Simulation summary

Q: What does MACE-MPA-0 (machine-learned potential) give for NiBaSi (space group P4/nmm)?
A: The volume is 28 Å³/atom.